Simulation summary

rVV10 gives Cu1 Rh1 (Pm3̄m, no. 221) a bulk modulus of 175 GPa.
PET-OMat-S (machine-learned potential) predicts that As2 Ga4 P1 Sb1 (P4̄m2, no. 115) has a bulk modulus of 58 GPa.
GGA-PBEsol predicts that VW2CN2 (Amm2) has a bulk modulus of 382 GPa.
MACE-MPA-0 (machine-learned potential) predicts that LuZr3N4 (Cmmm) has a bulk modulus of 240 GPa.
MACE-MPA-0 (machine-learned potential) gives Hf2 N3 Ti2 (I4/mmm, no. 139) a bulk modulus of 228 GPa.
GGA-PBEsol gives Al1 Mn4 Zn1 (Cmmm, no. 65) a bulk modulus of 220 GPa.
SevenNet-0 (machine-learned potential) gives C1 N5 Ta5 W1 (P3m1, no. 156) a bulk modulus of 300 GPa.
PET-OMAD-S (machine-learned potential) gives ordered RuGe₀.₄Si₀.₆ (P4/mmm, no. 123) a bulk modulus of 237 GPa.